Formula, Space group, Case, Functional, Remark, Highest-frequency Γ mode without LO–TO splitting [cm⁻¹]
Li2SiS3, "Cmc21, orthorhombic", -, DFT-r2SCAN, without LO-TO splitting, 593
BaLaS2F, "P4/nmm, tetragonal", "biaxial ε∥ = -1%, (100) plane", PET-OMat-S (machine-learned potential), without LO-TO splitting, 358